[HSE03] B1 titanium(IV) carbide, ε_[001] = +0.75%, uniaxial: lowest optical phonon at the zone centre (negative if imaginary) = 511.3 cm⁻¹
[HSE06] Sc2Ti3Ir (R-3m, #166): density of states within about 0.2 eV of the Fermi level = 0.588 states/eV per atom, spin polarisation near the Fermi level = -41.66 %, shear modulus (Hill average) = 45.00 GPa, Young's modulus (Hill average) = 119.7 GPa, elastic constant C11 = 159.6 GPa, elastic constant C12 = 88.91 GPa
[PBEsol] FePdPt2 (P4/mmm, #123), ε_[110] = +0.75%, uniaxial: lowest optical phonon at the zone centre (negative if imaginary) = 105.8 cm⁻¹
[r2SCAN] full-Heusler Co2FeIn (remark: without LO-TO splitting): highest zone-center phonon = 241 cm⁻¹
[SevenNet-l3i5 (machine-learned potential)] ScInN2 (P-4m2): volume = 15.2 Å³ per atom
[HISS] rock-salt cadmium monoxide, (001) plane strained biaxially by +1.2%: energy relative to the unstrained cell = 2.330 meV/atom, mean in-plane stress, positive in tension = 2.350 GPa
[PBEsol] LuScTi2O7 (C2, #5): formation energy = -3.36 eV per atom
[r2SCAN+rVV10] AuCoSe2 (P63/mmc, #194): density of states within about 0.2 eV of the Fermi level = 0.110 states/eV per atom
[vdW-DF] ordered MgSe0.5S0.5 (P3m1, #156), (1,1) superlattice: calculated band gap = 3.20 eV
[r2SCAN+D3(BJ)] BiSeCl (Cmc21): volume = 29.8 Å³ per atom
[r2SCAN] Ir5Al4Ge (P4/mmm, #123), ε_[110] = -2%, uniaxial: lowest optical phonon at the zone centre (negative if imaginary) = 29.23 cm⁻¹
[PBEsol+D3(BJ)] NaKS (P4/nmm, #129): formation energy = -1.02 eV per atom
[PBEsol] Hf2Mn3Fe (R-3m, #166): formation energy = -0.31 eV per atom
[AM05] AlBP2 (Pmn21, #31): volume = 15.5 Å³ per atom
[r2SCAN] GaPSSe3 (P1, #1), (001) plane strained biaxially by +1.5%: static dielectric constant = 8.6
[HISS] strontium hexafluorogermanate (SrGeF6) (Fm-3m, #225) (remark: without LO-TO splitting): highest zone-center phonon = 683 cm⁻¹
[r2SCAN] Rh6ZnGaSn4 (P6/mmm, #191): formation energy = -0.38 eV per atom
[r2SCAN] LuCoH6 (R-3m, #166), (0001) plane strained biaxially by +0.75%: calculated band gap = 1.66 eV
[SevenNet-0+D3(BJ) (machine-learned potential)] BiSbSSe2 (C2/m, #12): volume = 26.3 Å³ per atom
[r2SCAN] BaY2O4 (Cmcm), on the lattice of BaLa2O4 (remark: without LO-TO splitting): highest zone-center phonon = 477 cm⁻¹
[HSE06] ordered Nb0.4Ta0.6 (C2/m, #12) (remark: without LO-TO splitting): highest zone-center phonon = 178 cm⁻¹
[PBEsol] Nb5W2 (R-3m, #166): phonon-limited resistivity at 300 K = 12.4 μΩ cm
[PET-MAD-S 1.6 (machine-learned potential)] Ti3MoAl2 (P-3m1, #164): formation energy = -0.40 eV per atom
[PBEsol+SOC] Ti2FeIr2PtAl2 (P-4m2, #115): density of states within about 0.2 eV of the Fermi level = 0.427 states/eV per atom, largest spin moment on one atom = 0.407 μB, largest orbital moment on one atom, in size = 0.003 μB